DFT results

LaCu4Al2 (I4/mmm) | r²SCAN | net magnetic moment: 0.00 μB/atom
Sr3Pb2Ta4O15 (P-3c1) | HSE | net magnetic moment: 0.00 μB/atom